[r²SCAN] ytterbium-doped GaN, rocksalt phase, doping level 25% of cation sites, σ = 0, single SQS configuration, Ga36Yb12N48 (remark: the same calculation in r2SCAN+rVV10 missed its lab check): energy relative to the wurtzite phase = 567.8 meV per formula unit
[PBEsol] B3-type Zn0.67Mg0.33O with Sr at 8.33% cation-site occupancy, σ = 0, single SQS configuration, Zn28Mg16Sr4O48 (remark: not checked against measurements): energy relative to the wurtzite phase = 23.0 meV per formula unit